First-principles data

Al3Nb [I4/mmm], interstitial Nb, having pushed one Al off its site, D022 structure by r2SCAN + dilute-defect thermodynamics (remark: not checked against measurements; may not be converged with the cell's size) -> effective energy of formation of the defect at low temperature, stoichiometric crystal 6.32 eV
Cu-Al compound Cu₂Al₃ [P3̄m1, no. 164], Cu vacancy by r2SCAN + dilute-defect thermodynamics (remark: not checked against measurements) -> effective energy of formation of the defect at low temperature, stoichiometric crystal 0.30 eV
Cu-Al compound CuAl [C2/m, no. 12], Al self-interstitial, β = 125° cell, defect forces one Cu out of its lattice position by r2SCAN + dilute-defect thermodynamics (remark: not checked against measurements) -> effective energy of formation of the defect at low temperature, stoichiometric crystal 0.88 eV
molybdenum disilicide [I4/mmm, no. 139], Si vacancy by r2SCAN + dilute-defect thermodynamics (remark: not checked against measurements; may not be converged with the cell's size) -> effective energy of formation of the defect at low temperature, stoichiometric crystal 2.46 eV